compound	system	functional	remark	decadic logarithm of the kinetic prefactor in s⁻¹ with the zero-point vibrational term at 25 °C	log10 of the rate constant in s⁻¹ from the pre-reaction complex at 400 °C	common logarithm of the rate per bond in s⁻¹ at sorption equilibrium with 1 bar of gas at 400 °C	decadic logarithm of the kinetic prefactor in s⁻¹ with the zero-point vibrational term at 400 °C	log10 of the rate constant in s⁻¹ from the pre-reaction complex at 900 °C	common logarithm of the rate per bond in s⁻¹ at sorption equilibrium with 1 bar of gas at 900 °C
OSG (SiCOH) with two methyl groups per three Si atoms (modeled as Si27C18O45H54)	reaction Si-CH3 + H2 → Si-H + CH4 of one molecule with one Si-CH3 bond, at one 1.84 Å bond picked for a low product, with the attacked Si bonded to 3 O and 1 C, and the leaving C to 3 H and 1 Si at angles of 107°, 112° and 113° to the bond	transition-state theory on r2SCAN+rVV10	not checked against measurements; the glass is a bond-switching model; other bonds change too; no tunnelling or back reaction	10.4	-11.9	-16.3	10.4	-2.5	-6.5
amorphous SiC:H with a hydrogen content of 42 at.% (simulation cell Si40C44H60)	reaction Si-Si + HCl → Si-Cl + H-Si of one molecule with one Si-Si bond, at one 2.4 Å bond picked for a low transition state, with the attacked Si bonded to 3 C and 1 Si, and the leaving Si to 3 C and 1 Si at angles of 96°, 101° and 118° to the bond	transition-state theory on r2SCAN+rVV10	not checked against measurements; the glass is a bond-switching model; no tunnelling or back reaction	13.3	8.4	3.7	12.8	10.1	4.7